Computed values

BiSbSeTe2 (space group P2/m) by rVV10 → B0 35 GPa